Computed values

H-covered Si(001)-2×1, strained by +1.5% in its plane, reaction H* + H* → H2(g) (recombinative desorption; both atoms leave one Si atom) with both atoms from the first of two neighbouring top atoms that aren't dimerised (SiH-H and SiH-H), 2.44 nm² cell
functional: ωB97M-V//r²SCAN+rVV10
remark: not checked against measurements
reaction energy (to the separated products): 1.94 eV
reaction energy (to the adsorbed products, before desorption): 2.04 eV

rhombohedral-stacked WS2 bilayer in the AbA BcB configuration, sites lettered from the bottom, anions in capitals, in an applied vertical field D/ε0, positive upward, atoms held fixed, steps are vacuum above minus below, without the applied field's own drop
functional: rev-vdW-DF2
remark: not checked against measurements
electrostatic potential step at 2 V/nm: 2015.0 mV

electron-impact ion-pair formation from gas-phase Si(GeH3)F3 giving Si(GeH3)F2⁺ and F⁻
functional: ωB97M-V//ωB97X-D3(BJ)
remark: not checked against measurements
thermochemical threshold energy at 0 K: 10.77 eV

cyclo[CCH2CH2CCHCH2CH2CH]_ad + O_ad → cyclo[CCCH2CH2CCHCH2CH2]_ad + OH_ad on the (211) surface of Ir
functional: rev-vdW-DF2
remark: a much lower path may exist
C-H distance in the transition state (breaking bond): 1.35 Å
H-O distance in the transition state (forming bond): 1.31 Å
magnitude of the transition state's imaginary frequency (rigid slab): 1318 cm-1
net Bader charge on the adsorbate in the transition state: -1.03 e
zero-point correction to the forward barrier: -0.16 eV

Ga–N bond cleavage in Ga(OH)2(H2O)-NH2 (a cluster model of GaN) by H3PO4 in aqueous solution, 3 further explicit waters, etchant at 1 mol/L, a path on which the metal first binds the new group
functional: LC-ωPBE-D3(BJ)/SMD//B3LYP-D4
remark: this method missed its lab check; the change with temperature is unreliable; the metal has fewer neighbors than in many solids, so may react far more easily than its film; the metal may hold too few waters; ωB97M-V's barriers on metals are below measured ones
log10 of the Eyring rate per bond in s⁻¹ (80 °C, 1 mol/L of etchant): 4.5
log10 of the Eyring rate per bond in s⁻¹ (160 °C, 1 mol/L of etchant): 5.6

gaseous TiBr, name: titanium monobromide
functional: r²SCAN-D4//ωB97X-D3(BJ)
remark: the doublet is spin-contaminated, so the true gap may differ much
electronic energy of the doublet relative to the quartet: 0.59 eV

SiO2 on the Si3N4 substrate, Si atom (bonded to 3 N at 1.71 to 1.81 Å; 3.4 Å from the defect's centre; 5.7 Å into the amorphous Si3N4 from the interface) at an N vacancy (charge 0; spin moment 1 μB; 5.8 Å into the amorphous Si3N4 from the interface) in a stack
functional: HSE
remark: one small model of the interface; atoms move off their sites
intrinsic-atomic-orbital (IAO) charge of Si (ground state): 1.10 e

fluorinated monoclinic HfO2(-111), with 18.3 F per nm², one impact of a neutral 5 eV F atom, incident along the normal, on a line that passes 1.14 Å from F 1.0 Å above the top and 1.30 Å from Hf 0.5 Å below the top, slab at 0 K, at the moment of the greatest force on the projectile
functional: r²SCAN
remark: not checked against measurements; one trajectory, not a mean
potential energy (relative to the slab at rest and the projectile far away): 1.18 eV